First-principles data

Formula & Space group & System & Theory & Remark & Result \\
\hline
4H-silicon carbide & P6$_3$mc, hexagonal & C vacancy paired with a Mg substitutional on Si, 4H polytype, charge 0, Cs symmetry, local vibrational mode: the 3rd highest of 3, mostly of atoms other than the defect's Mg, in a phonon gap & r2SCAN & its lab check passed, but had no case like this & isotope shift of the harmonic wavenumber (²⁶Mg in place of ²⁴Mg at the defect's Mg) -0.7 cm-1; isotope shift of the harmonic wavenumber (¹³C in place of ¹²C at a nearby C) -12.8 cm-1 \\
w-aluminum nitride & - & interstitial H paired with a Li substitutional on Al, charge +1, Cs symmetry, local vibrational mode: the only one, mainly a stretch of N-H & r2SCAN & the ground state's spin is unsure & isotope shift of the harmonic wavenumber (D in place of the defect's H) -943.5 cm-1; harmonic H/D wavenumber ratio (D in place of the defect's H) 1.373; isotope shift of the harmonic wavenumber (¹⁵N in place of ¹⁴N at an N 1.02 Å from the defect's H) -6.8 cm-1 \\
ZB gallium arsenide & - & Se substitutional on As paired with a N substitutional on As, charge +1, Cs symmetry, local vibrational mode: the 3rd highest of 3 & r2SCAN & - & isotope shift of the harmonic wavenumber (¹⁵N in place of ¹⁴N at the defect's N) -13.7 cm-1 \\